Simulation summary

[r2SCAN+U] Y3Fe2Ga3O12 [Ia-3d]: calculated energy band gap = 3.00 eV
[r²SCAN] AgAsS [Pnma]: ΔE for the lowest-energy site swap of two unlike atoms = 2.10 eV
[r2SCAN+rVV10] MgZn₃Sb₃ [R-3]: K_0 = 44 GPa
[r²SCAN] Ti₂CuAl₃ [R-3m]: net spin moment = 0.30 Bohr magnetons per atom
[r²SCAN] LaAu4Ge2 [Cmmm], (150) surface: surface energy σ = 0.77 J/m²
[r²SCAN] Nb₂B [I4/mcm], (332) surface: surface energy σ = 3.01 J/m²
[r2SCAN+rVV10] CaHg₂Se₂S [Cmc2₁]: modulus of rigidity = 7 GPa, elastic modulus = 20 GPa
[r²SCAN] LiZr₆₃ [Im-3m] (remark: the magnetic order is undecided): largest site-resolved magnetic moment = 0.31 Bohr magnetons, volume magnetization μ_0M = 0.01 T, absolute spin polarisation at the Fermi level = 4 %